DFT results

Pt5Ni in P-62m, (10-10) facet, 4.1 Å slab
functional: DFT-r2SCAN
remark: doubtful
surface energy: 2.03 J/m²

Pt2Cu5Zn in Pbam
functional: DFT-r2SCAN
lattice constant a: 5.253 Å
lattice constant b: 10.50 Å
lattice constant c: 3.678 Å

Ca6PdBi2 in P-62m, (10-10) surface, 7.2 Å film
functional: BEEF-vdW
density of states within about 0.2 eV of the Fermi level: 0.579 states/eV per atom

Ni3AgSn3 in Cm, (010) facet, 8.2 Å slab
functional: DFT-r2SCAN
density of states within about 0.2 eV of the Fermi level: 0.601 states/eV per atom

ordered TaW0.5Mo0.5 in F-43m, Nb(Mo), 1 in every 8 substituted
functional: OFR2
remark: doubtful: it includes the strain energy of another functional's geometry
substitution energy: 0.19 eV

TaPt2SSe5 in P3m1, V(Se)⁰ (site 5 of 5), 36-atom cell, chemical potentials of the pure elements
functional: HSE06+D3(BJ)
remark: doubtful: it includes the strain energy of another functional's geometry
defect formation energy: 2.45 eV

Cd3ZnSe2Te2 in R3m, neutral Cd vacancy (next to 3 Se and 1 Te), 32-atom cell
functional: DFT-r2SCAN
mean outward shift of the defect site's first shell of neighbours: -0.149 Å
largest shift of a host atom: 0.197 Å

La2I5 in P21/m, (110) facet, 7.7 Å slab
functional: SOGGA
electron affinity: 3.85 eV

MgCu6O8 in Fm-3m, Mg(i)⁰, 30-atom cell, chemical potentials of the pure elements
functional: DFT (LDA)
remark: doubtful: it includes the strain energy of another functional's geometry
defect formation energy: -1.20 eV

Co3PdNi6 in P21/m, (010) surface, 7.0 Å film
functional: DFT-PBEsol
mean distance to the nearest neighbour: 2.376 Å
distance between the film's outermost nuclei: 5.649 Å
shortest distance between two atoms: 2.351 Å

BiSbSeTe2, free-standing 2D crystal
functional: MGGAC
remark: doubtful
electron affinity: 4.30 eV

ordered Cd0.5Zn0.5Te in P1
functional: DFT-HSE06
computed widest gap near the Fermi level: 1.800 eV
computed gap between filled and empty levels: 1.800 eV